Simulation summary

With PBEsol+U, we obtain for CrW2Se2S4 in R3m, No. 160 a maximum longitudinal piezoelectric coefficient e33* of 0.73 C m⁻², a longitudinal d_max of 6.3 pC/N, a highest shear-mode piezoelectric charge coefficient of 9.8 pC/N, an unsigned hydrostatic piezo coefficient dh of 1.1 pC/N, a highest longitudinal piezoelectric coefficient g of 16.7 mV m/N and a maximum thickness-mode electromechanical coupling coefficient k_t² of 1.2 %. Calculations on Sr4Zr4O11 in Pm, No. 6 with r²SCAN yield a maximum longitudinal piezoelectric coefficient e33* of 1.68 C m⁻², a longitudinal d_max of 7.2 pC/N, a highest shear-mode piezoelectric charge coefficient of 10.0 pC/N, an unsigned hydrostatic piezo coefficient dh of 4.3 pC/N, a highest longitudinal piezoelectric coefficient g of 18.2 mV m/N and a maximum thickness-mode electromechanical coupling coefficient k_t² of 2.7 %. With r²SCAN and HSE06, we obtain for CrGeON in Pmc2_1, No. 26 a maximum longitudinal piezoelectric coefficient e33* of 0.80 C m⁻², a longitudinal d_max of 9.6 pC/N, a highest shear-mode piezoelectric charge coefficient of 8.3 pC/N, an unsigned hydrostatic piezo coefficient dh of 16.4 pC/N, a highest longitudinal piezoelectric coefficient g of 80.8 mV m/N and a maximum thickness-mode electromechanical coupling coefficient k_t² of 6.5 %. With r²SCAN and HSE06, we obtain for Cu2Mg(PO4)2 in P1, No. 1 a maximum longitudinal piezoelectric coefficient e33* of 0.58 C m⁻², a longitudinal d_max of 6.3 pC/N, a highest shear-mode piezoelectric charge coefficient of 9.9 pC/N, an unsigned hydrostatic piezo coefficient dh of 5.9 pC/N, a highest longitudinal piezoelectric coefficient g of 91.2 mV m/N and a maximum thickness-mode electromechanical coupling coefficient k_t² of 4.7 %. With r²SCAN, we obtain for SrO3 in Aea2 a maximum longitudinal piezoelectric coefficient e33* of 0.73 C m⁻², a longitudinal d_max of 16.6 pC/N, a highest shear-mode piezoelectric charge coefficient of 26.1 pC/N, an unsigned hydrostatic piezo coefficient dh of 3.3 pC/N, a highest longitudinal piezoelectric coefficient g of 227 mV m/N and a maximum thickness-mode electromechanical coupling coefficient k_t² of 9.9 %. With r²SCAN, we obtain for Er3GaS6 in Cmc2_1, No. 36 a maximum longitudinal piezoelectric coefficient e33* of 0.14 C m⁻², a longitudinal d_max of 1.6 pC/N, a highest shear-mode piezoelectric charge coefficient of 2.8 pC/N, an unsigned hydrostatic piezo coefficient dh of 0.9 pC/N, a highest longitudinal piezoelectric coefficient g of 13.9 mV m/N and a maximum thickness-mode electromechanical coupling coefficient k_t² of 0.1 %. Calculations on K2Zn4Mn2Si4O15 in Imm2, No. 44 with r²SCAN+U and HSE06 yield a maximum longitudinal piezoelectric coefficient e33* of 0.08 C m⁻², a longitudinal d_max of 0.8 pC/N, a highest shear-mode piezoelectric charge coefficient of 1.7 pC/N, an unsigned hydrostatic piezo coefficient dh of 0.9 pC/N, a highest longitudinal piezoelectric coefficient g of 13.5 mV m/N and a maximum thickness-mode electromechanical coupling coefficient k_t² of 0.1 %. Calculations on SrCa(O2)2 in C2, No. 5 with r²SCAN yield a maximum longitudinal piezoelectric coefficient e33* of 0.12 C m⁻², a longitudinal d_max of 1.1 pC/N, a highest shear-mode piezoelectric charge coefficient of 2.0 pC/N, an unsigned hydrostatic piezo coefficient dh of 1.0 pC/N, a highest longitudinal piezoelectric coefficient g of 15.0 mV m/N and a maximum thickness-mode electromechanical coupling coefficient k_t² of 0.1 %. With r²SCAN+U and HSE06, we obtain for MnFe3Te4 in Cm, No. 8 a maximum longitudinal piezoelectric coefficient e33* of 0.12 C m⁻², a longitudinal d_max of 3.6 pC/N, a highest shear-mode piezoelectric charge coefficient of 5.7 pC/N, an unsigned hydrostatic piezo coefficient dh of 1.0 pC/N, a highest longitudinal piezoelectric coefficient g of 44.9 mV m/N and a maximum thickness-mode electromechanical coupling coefficient k_t² of 0.4 %. With r²SCAN, we obtain for silver gallium germanium sulfide in I-4, No. 82 a maximum longitudinal piezoelectric coefficient e33* of 0.21 C m⁻², a longitudinal d_max of 4.2 pC/N, a highest shear-mode piezoelectric charge coefficient of 8.6 pC/N, an unsigned hydrostatic piezo coefficient dh of 0.0 pC/N, a highest longitudinal piezoelectric coefficient g of 54.5 mV m/N and a maximum thickness-mode electromechanical coupling coefficient k_t² of 0.8 %. Calculations on AgAlP2S6 in Fdd2 with r²SCAN yield a maximum longitudinal piezoelectric coefficient e33* of 0.21 C m⁻², a longitudinal d_max of 5.7 pC/N, an unsigned hydrostatic piezo coefficient dh of 2.4 pC/N, a highest longitudinal piezoelectric coefficient g of 63.6 mV m/N, a maximum thickness-mode electromechanical coupling coefficient k_t² of 0.8 % and a maximum thickness-shear-mode (TSM) coupling coefficient k² of 1.2 %. With r²SCAN+U and HSE06, we obtain for CaNi(AsO4)(OH) in P2_12_12_1, No. 19 a maximum longitudinal piezoelectric coefficient e33* of 0.03 C m⁻², a longitudinal d_max of 0.3 pC/N, a highest shear-mode piezoelectric charge coefficient of 1.3 pC/N, an unsigned hydrostatic piezo coefficient dh of 0.0 pC/N, a highest longitudinal piezoelectric coefficient g of 3.8 mV m/N and a maximum thickness-mode electromechanical coupling coefficient k_t² of 0.0 %. With r²SCAN+rVV10 and r²SCAN, we obtain for arsenious oxide in P2_1, No. 4 a maximum longitudinal piezoelectric coefficient e33* of 0.43 C m⁻², a longitudinal d_max of 9.2 pC/N, a highest shear-mode piezoelectric charge coefficient of 11.5 pC/N, an unsigned hydrostatic piezo coefficient dh of 4.6 pC/N, a highest longitudinal piezoelectric coefficient g of 125 mV m/N and a maximum thickness-mode electromechanical coupling coefficient k_t² of 4.7 %. With r²SCAN, we obtain for AgZnVO4 in I-4, No. 82 a maximum longitudinal piezoelectric coefficient e33* of 0.27 C m⁻², a longitudinal d_max of 8.1 pC/N, a highest shear-mode piezoelectric charge coefficient of 24.9 pC/N, an unsigned hydrostatic piezo coefficient dh of 0.0 pC/N, a highest longitudinal piezoelectric coefficient g of 109 mV m/N and a maximum thickness-mode electromechanical coupling coefficient k_t² of 1.1 %. With r²SCAN, we obtain for Cu2InAlSe4 in I-42m, No. 121 a maximum longitudinal piezoelectric coefficient e33* of 0.12 C m⁻², a longitudinal d_max of 1.6 pC/N, a highest shear-mode piezoelectric charge coefficient of 3.7 pC/N, an unsigned hydrostatic piezo coefficient dh of 0.0 pC/N, a highest longitudinal piezoelectric coefficient g of 16.2 mV m/N and a maximum thickness-mode electromechanical coupling coefficient k_t² of 0.1 %. With r²SCAN+U and HSE06, we obtain for Gd3FeO6 in Cmc2_1, No. 36 a maximum longitudinal piezoelectric coefficient e33* of 0.24 C m⁻², a longitudinal d_max of 2.2 pC/N, a highest shear-mode piezoelectric charge coefficient of 5.2 pC/N, an unsigned hydrostatic piezo coefficient dh of 0.2 pC/N, a highest longitudinal piezoelectric coefficient g of 16.0 mV m/N and a maximum thickness-mode electromechanical coupling coefficient k_t² of 0.2 %. Calculations on AgCu3In4Te8 in P1 with r²SCAN+rVV10 and r²SCAN yield a maximum longitudinal piezoelectric coefficient e33* of 0.04 C m⁻², a longitudinal d_max of 0.8 pC/N, a highest shear-mode piezoelectric charge coefficient of 2.0 pC/N, an unsigned hydrostatic piezo coefficient dh of 0.0 pC/N, a highest longitudinal piezoelectric coefficient g of 6.6 mV m/N and a maximum thickness-mode electromechanical coupling coefficient k_t² of 0.0 %. With r²SCAN+rVV10 and r²SCAN, we obtain for defect chalcopyrite zinc indium telluride a maximum longitudinal piezoelectric coefficient e33* of 0.16 C m⁻², a longitudinal d_max of 3.5 pC/N, a highest shear-mode piezoelectric charge coefficient of 6.6 pC/N, an unsigned hydrostatic piezo coefficient dh of 0.0 pC/N, a highest longitudinal piezoelectric coefficient g of 33.7 mV m/N and a maximum thickness-mode electromechanical coupling coefficient k_t² of 0.4 %. Calculations on MgZn2S3 in Imm2 with r²SCAN yield a maximum longitudinal piezoelectric coefficient e33* of 0.23 C m⁻², a longitudinal d_max of 2.9 pC/N, a highest shear-mode piezoelectric charge coefficient of 5.4 pC/N, an unsigned hydrostatic piezo coefficient dh of 0.1 pC/N, a highest longitudinal piezoelectric coefficient g of 40.9 mV m/N and a maximum thickness-mode electromechanical coupling coefficient k_t² of 0.6 %. Calculations on SrAu2GeSe4 in I222, No. 23 with r²SCAN+rVV10 and r²SCAN yield a maximum longitudinal piezoelectric coefficient e33* of 0.57 C m⁻², an unsigned hydrostatic piezo coefficient dh of 0.0 pC/N, a highest longitudinal piezoelectric coefficient g of 214 mV m/N, a maximum thickness-mode electromechanical coupling coefficient k_t² of 4.8 % and a maximum e31,f of 1.03 C m⁻². Calculations on BiNi2ScO6 in R3, No. 146 with r²SCAN+U and HSE06 yield a maximum longitudinal piezoelectric coefficient e33* of 0.72 C m⁻², a longitudinal d_max of 3.5 pC/N, a highest shear-mode piezoelectric charge coefficient of 4.5 pC/N, an unsigned hydrostatic piezo coefficient dh of 2.5 pC/N, a highest longitudinal piezoelectric coefficient g of 27.1 mV m/N and a maximum thickness-mode electromechanical coupling coefficient k_t² of 1.7 %. With r²SCAN+rVV10 and r²SCAN, we obtain for SeF in P1 a maximum longitudinal piezoelectric coefficient e33* of 0.57 C m⁻², an unsigned hydrostatic piezo coefficient dh of 33.5 pC/N, a highest longitudinal piezoelectric coefficient g of 825 mV m/N, a maximum thickness-mode electromechanical coupling coefficient k_t² of 30.1 % and a maximum thickness-shear-mode (TSM) coupling coefficient k² of 17.5 %. Calculations on inverse spinel nickel(II) aluminate in P4_122, No. 91 with r²SCAN+U and HSE06 yield a maximum longitudinal piezoelectric coefficient e33* of 0.00 C m⁻², a longitudinal d_max of 0.0 pC/N, a highest shear-mode piezoelectric charge coefficient of 0.2 pC/N, an unsigned hydrostatic piezo coefficient dh of 0.0 pC/N, a highest longitudinal piezoelectric coefficient g of 0.0 mV m/N and a maximum thickness-mode electromechanical coupling coefficient k_t² of 0.0 %. With r²SCAN+rVV10 and r²SCAN, we obtain for AgGaGeSe4 in I-4, No. 82 a maximum longitudinal piezoelectric coefficient e33* of 0.17 C m⁻², a longitudinal d_max of 3.5 pC/N, a highest shear-mode piezoelectric charge coefficient of 7.9 pC/N, an unsigned hydrostatic piezo coefficient dh of 0.0 pC/N, a highest longitudinal piezoelectric coefficient g of 40.0 mV m/N and a maximum thickness-mode electromechanical coupling coefficient k_t² of 0.5 %.